Simulation summary

With r²SCAN, we obtain for a Zn atom (bonded to 4 O; 3.78 Å from the defect) at an O vacancy with one H 2.6 Å away (charge +1; as H on metal; the missing O was bonded to 1 In and 3 Zn; the metals nearest to the vacant site are Zn at 2.4 Å, Zn at 2.6 Å, Zn at 2.7 Å, In at 2.9 Å and Zn at 3.1 Å) in In-Zn-O in the amorphous phase (In:Zn at. ratio 1:5) (remark: such values missed their lab check; a learned potential made the glass; includes a lasting rearrangement of the glass; the sign means little, as η is near 1) a ⁶⁷Zn C_Q of -26.0 MHz and an electric-field-gradient (EFG) asymmetry η of 0.97.
With HSE06 on r2SCAN geometries, we obtain for a Zn atom (bonded to 4 O; 3.90 Å from the defect) at interstitial H (charge +1; as a hydroxyl; nearest metals Zn at 2.4 Å, Zn at 2.4 Å, Zn at 2.5 Å, In at 2.8 Å and Ga at 2.8 Å) in amorphous In-Ga-Zn oxide (In:Ga:Zn = 1:3:6) (remark: such values missed their lab check; a learned potential made the glass; includes a lasting rearrangement of the glass) a ⁶⁷Zn C_Q of 23.2 MHz.
Calculations on a Zn atom (bonded to 3 O; 3.94 Å from the defect) at an O vacancy holding one H (charge +1; as H on metal; the missing O was bonded to 1 In and 3 Zn; nearest metals Zn at 1.8 Å, In at 2.1 Å, Zn at 2.5 Å, Zn at 2.6 Å and Zn at 2.9 Å) in In-Zn-O in the amorphous phase (In:Zn at. ratio 1:3) with HSE06 on r2SCAN geometries (remark: such values missed their lab check; a learned potential made the glass) yield a ⁶⁷Zn C_Q of 48.7 MHz.
Calculations on a Zn atom (bonded to 4 O; to 5 O without the defect; 2.38 Å from the defect) at an O vacancy (charge 0; the missing O was bonded to 1 Ga and 3 Zn; nearest metals Zn at 1.4 Å, Ga at 1.7 Å, Zn at 1.9 Å, Zn at 2.4 Å and Zn at 3.4 Å) in Ga-Zn-O in the amorphous phase (Ga:Zn at. ratio 1:2) with r²SCAN (remark: such values missed their lab check; a learned potential made the glass) yield a ⁶⁷Zn C_Q of -26.2 MHz and an electric-field-gradient (EFG) asymmetry η of 0.83.
Calculations on a Zn atom (bonded to 4 O; 3.42 Å from the defect) at an O vacancy (charge +2; the missing O was bonded to 3 Ga; nearest metals Ga at 2.7 Å, Ga at 2.7 Å, Ga at 3.3 Å, Zn at 3.3 Å and Ga at 3.3 Å) in Ga-Zn-O in the amorphous phase (Ga:Zn at. ratio 2:1) with HSE06 on r2SCAN geometries (remark: such values missed their lab check; a learned potential made the glass) yield a ⁶⁷Zn C_Q of 17.8 MHz.
With LAK on r2SCAN geometries, we obtain for a Zn atom (bonded to 4 O; to 5 O without the defect; 2.79 Å from the defect) at interstitial H (charge +1; as a hydroxyl; nearest metals Zn at 2.4 Å, Zn at 2.4 Å, Zn at 2.5 Å, Zn at 2.6 Å and Zn at 2.8 Å) in Ga-Zn-O in the amorphous phase (Ga:Zn at. ratio 1:5) (remark: such values missed their lab check; a learned potential made the glass; includes a lasting rearrangement of the glass) a ⁶⁷Zn C_Q of 27.8 MHz.
Calculations on a Zn atom (bonded to 4 O; 3.89 Å from the defect) at an O vacancy (charge +2; the missing O was bonded to 1 In and 2 Ga; nearest metals Ga at 2.6 Å, In at 2.6 Å, Ga at 2.8 Å, Ga at 3.0 Å and Ga at 3.2 Å) in amorphous In-Ga-Zn oxide (In:Ga:Zn = 1:4:1) with HSE06 on r2SCAN geometries (remark: such values missed their lab check; a learned potential made the glass) yield a ⁶⁷Zn C_Q of 29.9 MHz.
With HSE06 on r2SCAN geometries, we obtain for a Zn atom (bonded to 4 O; 3.01 Å from the defect) at interstitial H (charge -1; as H on metal; nearest metals Zn at 1.6 Å, Zn at 1.7 Å, In at 2.9 Å, In at 2.9 Å and Zn at 3.0 Å) in amorphous indium gallium zinc oxide with an atomic ratio of In:Ga:Zn = 1:1:4 (remark: such values missed their lab check; a learned potential made the glass; usually not the lowest form at this charge) a ⁶⁷Zn C_Q of 15.5 MHz.